Computed values

compound, symmetry, system, theory, result
Sn2Ge5C, "Cmm2, no. 35", under biaxial strain of +1.6% in the (100) plane, GFN1-xTB (tight binding), strain energy 3.632 meV per atom; mean in-plane normal stress in the tension-positive convention 1.170 GPa
AgY2NaSe4, "P2/m, no. 10", under uniaxial strain of -1% in the [010] direction, r2SCAN, strain energy 0.663 meV per atom; stress along the uniaxial loading direction (positive for tension) -0.858 GPa
CuLaBaO4, "I4mm, no. 107", under biaxial strain of +3% in the (001) plane, MACE-MPA-0 (machine-learned potential), strain energy 8.508 meV per atom; mean in-plane normal stress in the tension-positive convention 3.090 GPa
K2Na2MgZn3P4, Fmm2, "+3% uniaxial strain along [100], other dimensions held", r²SCAN+D3(BJ)-ATM, strain energy 5.418 meV per atom; stress along the uniaxial loading direction (positive for tension) 2.627 GPa
Ga4NP2As, Cm, +2.4% biaxial strain in the (001) plane, BEEF-vdW, strain energy 10.08 meV per atom; mean in-plane normal stress in the tension-positive convention 3.471 GPa
CdZn3Mg2S2Se4, "P1, no. 1", under biaxial strain of -4.5% in the (100) plane, PET-OMat-S (machine-learned potential), strain energy 32.97 meV per atom; mean in-plane normal stress in the tension-positive convention -5.023 GPa
Al2GaN2P, "Cm, no. 8", under biaxial strain of -1.2% in the (100) plane, PBEsol, strain energy 3.330 meV per atom; mean in-plane normal stress in the tension-positive convention -3.268 GPa
K3RbGe2As4, Cm, +1% uniaxial strain along [100], MACE-MPA-0+D3(BJ) (machine-learned potential), strain energy 0.308 meV per atom; stress along the uniaxial loading direction (positive for tension) 0.322 GPa
Ga2S2Te, "I4_1md, no. 109", under uniaxial strain of +1.5% in the [100] direction, PBEsol, strain energy 0.927 meV per atom; stress along the uniaxial loading direction (positive for tension) 0.784 GPa
Cd5S4Se, "Cm, no. 8", under uniaxial strain of +1.5% in the [010] direction, Stillinger-Weber (force field), strain energy 1.738 meV per atom; stress along the uniaxial loading direction (positive for tension) 1.432 GPa
Nb2GaC MAX phase, P63/mmc, +0.75% biaxial strain in the (0001) plane, MACE-MPA-0 (machine-learned potential), strain energy 1.302 meV per atom; mean in-plane normal stress in the tension-positive convention 1.855 GPa
wurtzite-derived Mg2SbN3, -, "uniaxial strain ∥ [001]: -2.4%, transverse dimensions constant", PBEsol, strain energy 4.515 meV per atom; stress along the uniaxial loading direction (positive for tension) -4.249 GPa